Computed values

Q: What does DFT-r2SCAN give for BaPd3Sb [Imma, no. 74]?
A: The density is 7.97 g/cm³, the energy above competing phases is 41 meV/atom, the cohesive energy is 4.07 eV/atom and the states at Fermi level is 0.34 per eV per atom.

Q: What does r2SCAN+U with independent particles and HSE06's gap, at long wavelengths give for FeO [C2/c, no. 15] (gap: HSE06, wavelength: 496, thickness: 200)?
A: The long-wave refractive index by independent particles is 2.18 and the long-wave birefringence by independent particles is 0.050.
Experiment gives FeO (cubic, Fm-3m) a refractive index of 2.32 (at 589 nm, 298 K).

Task: estimate the DFT-r2SCAN result for K2Ga(CO3)(PO4) [P21/m].
Answer: highest vibration at Γ, without the longitudinal shift 1676 cm⁻¹, strongest Raman line between 120 and 400 cm⁻¹ 311 cm⁻¹, scattering efficiency of the strongest Raman line between 120 and 400 cm⁻¹ 36.3 10⁻⁹ per cm and steradian, share of the strongest Raman line between 120 and 400 cm⁻¹ in the spectrum's area 23 % and scattering efficiency of all the Raman lines between 120 and 400 cm⁻¹, longitudinal ones aside 80.6 10⁻⁹ per cm and steradian

Q: What does DFT-r2SCAN give for weberite-type Gd3NbO7 [Cmcm, no. 63] (remark: the magnetic order is undecided)?
A: The largest atomic moment is 6.87 μB, the magnetisation is 0.00 T and the lead of parallel spins over the best other order is -3 meV per magnetic atom.